First-principles data

Q: What does r²SCAN give for Ga-site Cr at a full basal ⟨a⟩ screw dislocation in GaN [P63mc] (Burgers vector 1/3⟨11-20⟩, line along ⟨11-20⟩, core structure: shuffle set, in the middle of a six-membered ring, one defect per 12.7 Å of line) (remark: not checked against measurements)?
A: The ε(+1/0) − E_VBM,bulk at the core is 1.06 eV and the bulk defect level (+1/0) above E_v is 1.82 eV.

Task: estimate the r²SCAN result for cleavage on the (100) plane of HfSi2 [Cmcm] (C49 structure, axes c < a < b, a cut that shares one atomic plane's atoms between the two sides, with 1 Hf and 1 Si per cell outermost on one side and 1 Hf and 3 Si per cell on the other) (remark: not checked against measurements; r2SCAN probably overstates the clean faces' magnetism).
Answer: work of cleavage into two relaxed (1×1) surfaces 3.85 J m⁻²

Q: What does HSE06 on r²SCAN geometries give for an O atom (bonded to 3 In and 1 Zn; 2.58 Å from the defect) at an O vacancy holding one H (charge -1; as H on metal; the missing O was bonded to 2 In and 1 Ga; nearest metals Ga at 1.6 Å, In at 1.7 Å, In at 2.4 Å, Zn at 3.3 Å and Zn at 3.7 Å) in amorphous In-Ga-Zn-O (In:Ga:Zn = 5:1:6) (remark: such values missed their lab check; a learned potential made the glass; it may ionize in a larger cell; metals trap two of the electrons, and in HSE06 such forms are almost never as stable as charge +1)?
A: The C_Q (e²qQ/h) of ¹⁷O is 3.64 MHz.

Q: What does GGA-PBEsol give for H transport along the Σ11 (113)/[1-10] symmetric tilt grain boundary in face-centred cubic Au (remark: the same calculation in r2SCAN missed its lab check)?
A: The activation energy Q for diffusion parallel to [1-10], incl. any defect formation is 0.14 eV, the activation energy Q for diffusion parallel to [33-2], incl. any defect formation is 0.22 eV, the activation energy in the easiest direction minus the bulk value is 0.02 eV and the activation enthalpy of s·δ·D_gb relative to volume diffusion, lowest-energy direction is -0.21 eV.

Q: What does rev-vdW-DF2 give for the reaction MoF5* → MoF4* + F* on Si-terminated Mo3Si(110) precovered with 14.8 H per nm² (1.35 nm² cell) (remark: this method missed its lab check on clean surfaces' barriers; the layer rearranges into a higher form than its reference, and a lower one may exist; further bonds break past the saddle)?
A: The transition-state energy relative to the gas-phase reactant is -2.24 eV and the ΔE_a,app (covered − clean), with gas-phase reference states is 0.45 eV.

Q: What does PBEsol (partly with r²SCAN force constants) + T-matrix and Boltzmann transport give for interstitial Si in alpha-Al2O3 [R-3c] (charge +2, no free-carrier scattering, averaged over directions) (remark: the same calculation in r2SCAN missed its lab check on dopants that give free carriers; the defect's scattering is probably a little low)?
A: The κ_L at room temperature with 1 × 10¹⁷ defects/cm³ is 36.4 W/mK, the κ_lat(300 K) at a defect concentration of 1×10¹⁸ cm⁻³ is 36.2 W/mK, the lattice thermal conductivity κ_l (300 K, 1e19 defects/cm³) is 34.0 W/mK, the κ_ph (T = 300 K, N_def = 1 × 10²⁰ cm⁻³) is 23.8 W/mK and the phonon heat conductivity for 1 × 10²¹ defects per cubic centimeter at room temperature is 11.1 W/mK.

Q: What does GGA-PBEsol give for a CuInP2S6-type AgBiP2Se6 monolayer (with the ferroelectric distortion removed, ferroelectric-phase lattice kept) (remark: not checked against measurements)?
A: The E − E_polar is 42.31 meV per 10-atom cell.

Q: What does DD-PBE0 give for F_O in low-density a-InGaZnO4 (5.24 g/cm³) (avg. over sites) (remark: a learned potential made the glass; not checked against measurements; a lower hop is often missed; one hop doesn't show how mobile it is)?
A: The lowest barrier to a single site-to-site hop of F, q = +1 is 1.33 eV.

Q: What does HSE06-D3(BJ)//r²SCAN+rVV10 with a ωB97M-V cluster correction give for the etch step (*Si)3SiBr + H2O(g) + H2O(g) → (*Si)3Si(OH) + HBr(g) + H2O(g) (H2O replacing Br, with a second H2O as the proton's relay) on (111) surface of silicon with every outermost atom terminated by a single bromine atom (periodic slab with a lateral area of 1.15 nm²) (remark: r2SCAN+rVV10 missed its lab check on barriers)?
A: The reaction barrier measured from the adsorbed initial state is 1.67 eV, the relative TS energy (separated reactants = 0) is 1.21 eV and the reverse activation barrier with respect to the adsorbed final state is 1.67 eV.

Q: What does r²SCAN with a full core hole give for an O atom (of a hydroxyl; neighbours Zn at 1.99 Å (which has 4 O), Zn at 2.07 Å (4 O), In at 2.17 Å (5 O); H at 1.022 Å; 1.02 Å from the defect) at interstitial H (charge +1; as a hydroxyl; nearest metals Zn at 2.4 Å, Zn at 2.5 Å, Zn at 2.5 Å, Zn at 2.6 Å and In at 2.7 Å) in indium zinc oxide (amorphous, 1 In per 5 Zn) (broadening of 1 eV, energy axis shifted so the ZnO peak matches experiment) (remark: such values missed their lab check; a learned potential made the glass)?
A: The O K-edge onset energy (σ = 0.25 Mb) is 533.10 eV, the centroid energy of the O K-edge absorption spectrum between 528 and 548 eV is 539.81 eV, the photon energy of the 1st of 3 absorption maxima at the oxygen K edge is 535.1 eV, the O K-edge absorption peak energy (2nd of 3 peaks) is 539.6 eV and the O K-edge absorption peak energy (3rd of 3 peaks) is 545.1 eV.

Task: estimate the HSE result for an Al(Si)-Al(Si) pair in 4H-SiC [P63mc] (Si(h)–Si(h) pair, M = 1 μB (q = -1), M = 0 μB (q = -2)) (remark: the pair isn't bound at some charges; from an extrapolated curve; such barriers missed their lab check, and real ones can be far lower).
Answer: classical hole trapping barrier from configuration-coordinate potential energy curves, defect charge -2 before capture 0.38 eV

Task: estimate the GGA-PBEsol result for a CuInP2S6-type CuBiP2Se6 monolayer (antipolar state, polarization alternating row by row of cells, polar form's lattice parameters) (remark: not checked against measurements).
Answer: E − E_polar -74.1 meV per 10-atom cell

Task: estimate the GGA-PBEsol result for the band of the skeletal bend at N bonded to two C and Si (mixed with the skeletal bend at Si bonded to two C, N and O; rock of CH3 bonded to C; one mode per cell) at the reacting site after the step O-H* + SiMe3(NEt2) → O-SiMe2(NEt2)* + CH4 on SiO2(101) (α-cristobalite, 4.9 single silanols/nm²) (lateral cell size 1.6 nm²) (remark: such values missed their lab check in r2SCAN+rVV10; the product may have lower forms).
Answer: harmonic wavenumber 506 1/cm

Q: What does r²SCAN give for an O atom (bonded to 2 In and 2 Ga; 3.36 Å from the defect) at an O vacancy holding one H (charge -1; as H on metal; the missing O was bonded to 1 In, 1 Ga and 1 Zn; nearest metals In at 1.7 Å, Ga at 1.8 Å, Ga at 2.7 Å, Ga at 3.1 Å and In at 3.7 Å) in amorphous In-Ga-Zn-O (In:Ga:Zn = 3:2:1) (remark: not checked against measurements; a learned potential made the glass; metals trap two of the electrons, and in HSE06 such forms are almost never as stable as charge +1; includes a lasting rearrangement of the glass; without the cell's charged background, about 0.2 eV higher per unit of positive charge; with the core hole its sign may differ)?
A: The initial-state oxygen 1s core-electron binding energy minus its mean value in the film without defects is 0.07 eV and the O 1s binding energy shift without final-state effects, relative to the same atom in the absence of the defect is -0.25 eV.

Task: estimate the harmonic transition-state theory on RPBE//rev-vdW-DF2 result for CoH(PF3)3* → CoH(PF3)2* + PF3* on Co/Si-terminated CoSi2(110).
Answer: log10 of the rate constant of the forward reaction in s⁻¹ at 200 °C 6.9, log10 of the rate constant of the forward reaction in s⁻¹ at 300 °C 8.0, log10 of the rate constant of the forward reaction in s⁻¹ at 400 °C 8.8 and log10 of the reverse rate coefficient in s⁻¹ per surface site at 300 °C, for unit coverages of the reacting species 0.2

Q: What does r²SCAN+rVV10 give for initially bare Ag(111), after adsorbing 4.6 Br per nm² (0.86 nm² cell)?
A: The mean Bader charge before modification of surface Ag bonded to 1 Br of the added atoms is -0.02 e, the mean net atomic charge (Bader) after modification, surface Ag with 1 added Br neighbors is 0.13 e, the mean interatomic distance, prior to modification, along the Ag–Ag back bonds that stay intact, for surface Ag binding 1 added Br is 2.881 Å and the mean Ag–Ag back-bond length after modification, intact back bonds of surface Ag bonded to 1 added Br is 2.876 Å.

Q: What does r²SCAN+rVV10 give for a 3-atom In cluster on TiN(111), with a full layer of F in the places of the next N (lowest form found, unreacted with the surface) (remark: this method missed its lab check; a larger cell may hold a lower, longer shape; an idealized termination)?
A: The energy gain per atom on clustering of isolated adatoms (positive if clustering is favourable) is 0.32 eV, the reaction energy for cluster(N) → cluster(N−1) + isolated adatom, all adsorbed is 0.64 eV and the binding energy per atom relative to free atoms (positive = bound) is 1.23 eV.

Task: estimate the r²SCAN result for Fe(Si) in NiSi2 [Fm-3m] (remark: not checked against measurements).
Answer: heat of solution of iron (references: bulk Fe and bulk Si) -0.10 eV

Task: estimate the HISS result for Si-site C near the boundary between SiO2 and polar-face 4H-SiC (1.3 Å into amorphous SiO2 from interface 2 (C face, (000-1), of 4H-SiC), site bonded to 4 O) (remark: one site in one model; a metastable level in HSE06; the same calculation in HSE06 missed its lab check).
Answer: trap energy E_T − E_V for the +2/+1 transition, with E_V of 4H-SiC 0.36 eV and trap energy E_T − E_V for the +1/0 transition, with E_V of 4H-SiC 0.11 eV

Q: What does ωB97M-V//ωB97X-D3(BJ) give for the pre-reaction complex of the gas-phase insertion SnCl2 + SiHCl → Sn(SiHCl2)Cl (singlet state) (remark: not checked against measurements)?
A: The enthalpy minus the summed enthalpies of the isolated reactants, all at 298 K is -108.6 kJ/mol.

Q: What does HISS give for a Si vacancy with added 2 H near the interface of pseudomorphic Si0.5Ge0.5 on Si(001) (3.4 Å into the Si from interface 1) (remark: one site in one model; one charge is only metastable; the same calculation in HSE06 missed its lab check)?
A: The -1/-2 trap level above the Si0.5Ge0.5 valence band edge is 1.06 eV.

Q: What does binary-encounter-Bethe (BEB) theory on G0W0 levels//ωB97X-D3(BJ) give for gaseous SiCl2(NMe2)2 (name: dichlorobis(dimethylamino)silane) (remark: not checked against measurements)?
A: The total electron-impact ionization cross section at 10 eV is 0.231 Å², the total electron-impact ionization cross section at 12 eV is 0.895 Å², the total electron-impact ionization cross section at 15 eV is 3.49 Å², the total electron-impact ionization cross section at 20 eV is 9.49 Å², the total electron-impact ionization cross section at 30 eV is 18.1 Å² and the total electron-impact ionization cross section at 50 eV is 25.1 Å².

Task: estimate the rev-vdW-DF2 result for hydrogen transfer to the surface (SiHCl3* → SiCl3* + H*) on Si-terminated C54-TiSi2(111) with an initial Br adatom density of 8.8 nm⁻² (simulation cell of 1.36 nm² in the surface plane) (remark: the layer has a lower arrangement that the search missed; the surface itself rearranges; the search may have missed a lower arrangement of the layer; may include a further rebuilding of the surface; the layer is metastable).
Answer: silicon-hydrogen distance in the activated complex (bond being broken) 2.60 Å, magnitude of the TS imaginary frequency with the slab atoms held fixed 614 1/cm, net QTAIM charge on the adsorbate in the transition state -0.67 e and ZPE correction to the forward barrier -0.10 eV

Q: What does GGA-PBEsol give for the Cu(111)/Si-terminated 3C-SiC(111) coincidence interface containing Au (area per solute 0.72 nm², supercell with 13:9 surface cells, rotation angle 13.9°, in-plane strains in SiC of -1.4% and -1.4%) (remark: the same calculation in r2SCAN missed its lab check; an idealized interface, with no sites tried inside the SiC; the conductor would break within itself first; includes a transfer of charge that parted faces wouldn't have)?
A: The Rice-Wang change in cleavage work per impurity atom (negative when embrittling), impurity left on the SiC side of the cleaved interface is -0.38 eV.